First-principles data

Compound; System; Functional; Remark; EB of occupied level 7 (numbered from the HOMO, degenerate levels grouped) [eV]; EB of occupied level 8 (numbered from the HOMO, degenerate levels grouped) [eV]; EB of occupied level 9 (numbered from the HOMO, degenerate levels grouped) [eV]; EB of occupied level 10 (numbered from the HOMO, degenerate levels grouped) [eV]; EB of occupied level 11 (numbered from the HOMO, degenerate levels grouped) [eV]; EB of occupied level 12 (numbered from the HOMO, degenerate levels grouped) [eV]
gaseous PtCl4; name: platinum tetrachloride; G0W0@ωB97X-D3(BJ)//ωB97X-D3(BJ); not checked against measurements; 12.2; 12.4; 12.7; 13.2; 13.4; 13.4
gaseous AlH(iPr); name: hydrido(isopropyl)aluminium; G0W0@ωB97X-D3(BJ)//ωB97X-D3(BJ); not checked against measurements; 13.0; 13.8; 14.2; 15.3; 15.7; 19.1